Computed values

According to r2SCAN+rVV10, a surface Pt atom (bonded to 9 Pt, and to N of the adsorbate; 1.1 Å below the adsorbate-free surface's top heavy atom) beside reacted pyridine (split into C5H4N (on O and Pt) and H (on Pt)) on Pt(111)-(2×2) with 0.25 ML of O in fcc sites (0.94 nm⁻² coverage) (remark: other products may be lower) has a shortest Pt–Pt bond length of 2.74 angstrom, a max. Pt-Pt bond distance of 2.87 angstrom and a substrate–adsorbate bond distance d(Pt–N) of 2.07 angstrom.